When InSbTe3 [Immm] is calculated with GGA-PBE, the maximum first-shell Te–neighbour separation r_max is 3.332 Å.
We ran PBE+D3(BJ) on W2S3Te [Imm2] (+1% uniaxial strain along [100]) and found that its maximum first-shell Te–neighbour separation r_max is 2.721 Å and its average lateral strain is -0.166 %.
We ran GGA-PBEsol on Li2Sr2CTe [Pmn21] (-0.8% uniaxial strain along [100]) and found that its maximum first-shell Te–neighbour separation r_max is 3.351 Å and its average lateral strain is 0.285 %.
We ran GGA-PBEsol on Cd3Se2Te [Cmc21] (-1.2% uniaxial strain along [100]) and found that its maximum first-shell Te–neighbour separation r_max is 2.803 Å and its average lateral strain is 0.419 %.
When VPtTe4 [P2/m] (+1.5% uniaxial strain along [001]) is calculated with PBE+D3(BJ), the maximum first-shell Te–neighbour separation r_max is 2.747 Å and the average lateral strain is -0.608 %.
We ran GGA-PBE on GeBiSbTe4 [P2/m] (+2% biaxial strain in the (100) plane) and found that its maximum first-shell Te–neighbour separation r_max is 3.436 Å.
When PbCd3Se2Te2 [Pm] (-2.4% biaxial strain in the (010) plane) is calculated with GGA-PBE, the maximum first-shell Te–neighbour separation r_max is 3.125 Å and the strain along the (010) plane normal is 2.342 %.
When Cd3SSeTe [Imm2] (+1% biaxial strain in the (001) plane) is calculated with GGA-PBE, the maximum first-shell Te–neighbour separation r_max is 2.831 Å and the strain along the (001) plane normal is -1.422 %.
We ran GGA-PBEsol on W2TeMoO12 [Pmmm] (at 3 GPa) and found that its maximum first-shell Te–neighbour separation r_max is 1.897 Å and its change in cell volume is -1.273 %.
We ran PBE+D3(BJ) on HfSeTe [P2/m] (+1.2% uniaxial strain along [100]) and found that its maximum first-shell Te–neighbour separation r_max is 2.870 Å and its average lateral strain is -0.114 %.
When SnGeSeTe [Pm] (+0.8% uniaxial strain along [010]) is calculated with rev-vdW-DF2, the maximum first-shell Te–neighbour separation r_max is 3.512 Å and the average lateral strain is -0.308 %.
When Te4Se5 [P1] (-1.5% biaxial strain in the (100) plane) is calculated with GGA-PBEsol, the maximum first-shell Te–neighbour separation r_max is 3.263 Å and the strain along the (100) plane normal is 1.684 %.
We ran GGA-PBE on AgInSeTe [I212121] and found that its maximum first-shell Te–neighbour separation r_max is 2.830 Å.
We ran rev-vdW-DF2 on FeCoSeTe [Pmm2] (-1.5% biaxial strain in the (001) plane) and found that its maximum first-shell Te–neighbour separation r_max is 2.469 Å and its strain along the (001) plane normal is 1.299 %.
When PbMg2SeTe2 [Imm2] (+2% uniaxial strain along [010]) is calculated with r²SCAN, the maximum first-shell Te–neighbour separation r_max is 3.120 Å and the average lateral strain is -0.845 %.
When CrMnTe2 [Pnnm] (+0.75% biaxial strain in the (001) plane) is calculated with LDA, the maximum first-shell Te–neighbour separation r_max is 2.684 Å and the strain along the (001) plane normal is -0.579 %.